DFT results

Calculations on Al3 Cd2 Cr1 O8 (space group R-3m) (+3.38% shear, axes [11-20] and [0001]) with MACE-MPA-0 (machine-learned potential) yield an energy relative to the unstrained cell of 2.335 meV/atom and a shear stress of 1.998 GPa.
Calculations on cubic antiperovskite Ca3SnO (uniaxially strained by -1.5% along [111]) with WC yield an energy relative to the unstrained cell of 2.041 meV/atom and a uniaxial stress, positive in tension of -2.009 GPa.
With r²SCAN, we obtain for Ca2Ga2O5 (space group Ima2) (+2% biaxial strain in the (001) plane) an energy relative to the unstrained cell of 8.205 meV/atom and a mean in-plane stress, positive in tension of 5.510 GPa.
Calculations on Ba2 Na2 O2 S4 U1 (space group P-1) (under biaxial strain of +4.5% in the (001) plane) with PET-OMat-S (machine-learned potential) yield an energy relative to the unstrained cell of 15.67 meV/atom and a mean in-plane stress, positive in tension of 2.122 GPa.
Calculations on Hf4 N4 Zr1 (space group I4/m) (under biaxial strain of -1.5% in the (001) plane, other dimensions fixed) with PBEsol yield an energy relative to the unstrained cell of 10.45 meV/atom and a mean in-plane stress, positive in tension of -8.954 GPa.
Calculations on B2 Ga1 Lu1 O6 (space group R-3) (under biaxial strain of -1.5% in the (0001) plane) with SevenNet-0 (machine-learned potential) yield an energy relative to the unstrained cell of 5.013 meV/atom and a mean in-plane stress, positive in tension of -5.380 GPa.
Calculations on hexagonal La2O3 (space group P-3m1) (+2% uniaxial strain along [11-20], other dimensions held) with PBEsol yield an energy relative to the unstrained cell of 3.854 meV/atom and a uniaxial stress, positive in tension of 4.087 GPa.
Calculations on Ge1 Se1 Sn2 Te2 (space group P3m1) (under biaxial strain of -1% in the (0001) plane) with r²SCAN yield an energy relative to the unstrained cell of 1.421 meV/atom and a mean in-plane stress, positive in tension of -0.733 GPa.